Calculated properties

At the r2SCAN+rVV10 level, hexagonal Tc(0001) on a cubic Fe3Al(111) substrate shows an ideal work of separation (W_sep) of 4.17 J/m², a shortest interatomic distance across the interface of 2.37 Å and a contact potential difference (CPD) of 1.07 eV.